## uncovered (110) face of tungsten, surface W atom (bonded to 10 W, and to Si of the adsorbate; 0.1 Å above the adsorbate-free surface's top heavy atom) beside the adsorbed product of the step SiH2Cl2 → SiH2Cl* + Cl*, coverage = 0.88/nm2
r2SCAN ΔSCF on r2SCAN+rVV10 geometries results
remark: its lab check passed, but had no case like this; the product may have lower forms
binding energy Eb of the tungsten 4f7/2 level with respect to the Fermi energy after calibration to one experimental line: 31.11 eV
W 4f7/2 binding energy shift relative to the substrate peak: -0.28 eV
initial-state component of the W 4f7/2 binding energy shift with respect to the substrate line: -0.13 eV
W 4f7/2 final-state shift vs. the substrate line: -0.15 eV